Computed values

| Compound | System | Functional | Remark | Result |
|---|---|---|---|---|
| amorphous InGaZnO4 of low density (4.75 g/cm³) | O atom (bonded to 1 In, 1 Ga and 1 Zn at 1.80 to 2.06 Å), defect-free, quenched sample 4 | r²SCAN with semicore states | such values missed their lab check; a learned potential made the glass | electric quadrupole coupling constant C_Q of the O-17 nucleus 4.28 MHz |
| amorphous indium gallium zinc oxide with an atomic ratio of In:Ga:Zn = 1:1:2 | O atom (bonded to 1 In, 1 Ga and 2 Zn at 1.89 to 2.29 Å), defect-free, quenched sample 1 | r2SCAN meta-GGA | such values missed their lab check; a learned potential made the glass | electric quadrupole coupling constant C_Q of the O-17 nucleus 4.41 MHz; quadrupole asymmetry parameter η 0.70 |
| amorphous In-Ga-Zn oxide (In:Ga:Zn = 3:1:2) | O atom (bonded to 2 In, 1 Ga and 1 Zn; to 1 In, 1 Ga and 1 Zn without the defect; 3.54 Å from the defect) at an O vacancy (charge +2; the missing O was bonded to 2 In and 1 Zn; nearest metals Zn at 2.0 Å, In at 2.3 Å, In at 2.6 Å, Ga at 3.2 Å and Zn at 3.3 Å) | HSE06 on r²SCAN geometries | such values missed their lab check; a learned potential made the glass; the sign means little, as η is near 1 | electric quadrupole coupling constant C_Q of the O-17 nucleus 2.36 MHz |
| amorphous indium gallium zinc oxide with an atomic ratio of In:Ga:Zn = 1:2:1 | O atom (neighbours Ga at 1.81 Å (which has 4 O), Ga at 1.89 Å (5 O), Zn at 2.07 Å (5 O), Zn at 2.43 Å (5 O); 2.55 Å from the defect) at an O vacancy holding one H (charge -1; as H on metal; the missing O was bonded to 1 In, 2 Ga and 1 Zn; nearest metals Ga at 1.6 Å, In at 1.8 Å, Ga at 2.1 Å, Zn at 2.6 Å and Zn at 3.6 Å) | LAK on r²SCAN geometries | such values missed their lab check; a learned potential made the glass; metals trap two of the electrons, and in HSE06 such forms are almost never as stable as charge +1 | electric quadrupole coupling constant C_Q of the O-17 nucleus -4.52 MHz; quadrupole asymmetry parameter η 0.84 |
| amorphous indium gallium zinc oxide with an atomic ratio of In:Ga:Zn = 10:1:1 | O atom (bonded to 2 In and 1 Ga; 3.14 Å from the defect) at an O vacancy (charge +2; the missing O was bonded to 3 In; nearest metals In at 2.4 Å, In at 2.6 Å, In at 2.9 Å, In at 2.9 Å and Zn at 3.2 Å) | LAK on r²SCAN geometries | such values missed their lab check; a learned potential made the glass; the sign means little, as η is near 1 | electric quadrupole coupling constant C_Q of the O-17 nucleus 4.30 MHz |
| amorphous GaZnO_x (Ga/Zn = 1/5) | O atom (bonded to 1 Ga and 3 Zn at 1.81 to 2.06 Å), defect-free, quenched sample 1 | HSE06 on r²SCAN geometries | such values missed their lab check; a learned potential made the glass | electric quadrupole coupling constant C_Q of the O-17 nucleus 4.00 MHz |
| amorphous indium gallium zinc oxide with an atomic ratio of In:Ga:Zn = 5:1:3 | O atom (bonded to 4 In at 2.15 to 2.39 Å), defect-free, quenched sample 4 | LAK on r²SCAN geometries | such values missed their lab check; a learned potential made the glass; the sign means little, as η is near 1 | electric quadrupole coupling constant C_Q of the O-17 nucleus -2.35 MHz |
| amorphous GaZnO_x (Ga/Zn = 1/1) | O atom (bonded to 1 Ga and 2 Zn; 2.41 Å from the defect) at interstitial H (charge -1; as a hydroxyl; nearest metals Zn at 2.3 Å, Ga at 2.3 Å, Ga at 2.5 Å, Ga at 3.2 Å and Zn at 3.3 Å) | r2SCAN meta-GGA | such values missed their lab check; a learned potential made the glass; it may ionize in a larger cell; metals trap two of the electrons, and in HSE06 such forms are almost never as stable as charge +1; includes a lasting rearrangement of the glass | electric quadrupole coupling constant C_Q of the O-17 nucleus 5.99 MHz; quadrupole asymmetry parameter η 0.08 |